Simulation summary

WAg in Cmmm, #65 was studied in SCAN (remark: doubtful: it includes the strain energy of another functional's geometry), where its E_f equals 0.73 eV/atom. PtMnSb in I-4m2, #119 was studied in vdW-DF-cx (remark: not the ground state; doubtful: it includes the strain energy of another functional's geometry), where its E_f equals -0.10 eV/atom. Within DFT (PBEsol), In3GaAlSb5 in P1 (P1 order with 47% unlike pairs) (remark: doubtful: it includes the strain energy of another functional's geometry) is found to have an E_f of -0.07 eV/atom. Within DFT (PBEsol), Mg2Ge2N3Cl3 in R3 is found to have an E_f of -0.73 eV/atom. divanadium hydride (V₂H) in C222, #21 was studied in DFT-LDA (remark: doubtful: it includes the strain energy of another functional's geometry), where its E_f equals -0.23 eV/atom. Within PET-OMat-S (machine-learned potential), Sn₄S₅Se₃ in Cm, #8 is found to have an E_f of -0.36 eV/atom. Ga₄P₃As in P3m1, #156 was studied in rSCAN (remark: doubtful: it includes the strain energy of another functional's geometry), where its E_f equals -0.48 eV/atom. Ta2VC2Si in I4mm was studied in r2SCAN meta-GGA (remark: doubtful: it includes the strain energy of another functional's geometry), where its E_f equals -0.38 eV/atom. PtCoOSe in R3m was studied in DFT (PBEsol), where its E_f equals -0.32 eV/atom. Within r2SCAN meta-GGA, Sr₂TiRuO₆ in I4/m, #87 (remark: doubtful: it includes the strain energy of another functional's geometry) is found to have an E_f of -2.75 eV/atom. HfWN₂ in P-3m1, #164 was studied in SCAN (remark: doubtful: it includes the strain energy of another functional's geometry), where its E_f equals -0.86 eV/atom. Sn₂W₂S₇Se in Pm, #6 was studied in DFT-LDA (remark: doubtful: it includes the strain energy of another functional's geometry), where its E_f equals -0.44 eV/atom. Y₂ScGaN₄ in R-3m, #166 was studied in PET-OMat-S (machine-learned potential), where its E_f equals -1.33 eV/atom. Sr₂Hg₄CdIn in R-3m, #166 was studied in DFT (PBEsol), where its E_f equals -0.44 eV/atom. TiMoN₂ in P-6m2, #187 was studied in WC, where its E_f equals -1.30 eV/atom. ScBAlN3 in P3m1 was studied in DFT (PBE), where its E_f equals -0.56 eV/atom.